First-principles data

Ra<sub>2</sub>ScNbO<sub>6</sub> (Fm-3m, #225) by r²SCAN -> density 7.87 g/cm³, energy above the lowest-energy combination of other phases -76 meV/atom, atomization energy per atom 6.37 eV per atom